Computed values

CoCu2Al intermetallic (P3m1), under 10 GPa | EAM (force field) | mean atomic volume 12 Å³ per atom
lanthanum lutetium aluminum oxide (LaLuAl2O6) (R32) | DFT-PBEsol | mean atomic volume 10 Å³ per atom
MoAl4 intermetallic (Immm) | DFT-PBEsol | electronic density of states near the Fermi level (within about 0.2 eV) 0.505 states/eV per atom | spin polarization around the Fermi energy -6.67 % | maximum spin magnetic moment on a single atom 0.344 μB
CuVSSe (Pmm2) | DFT-PBEsol | formation energy per atom -0.4 eV per atom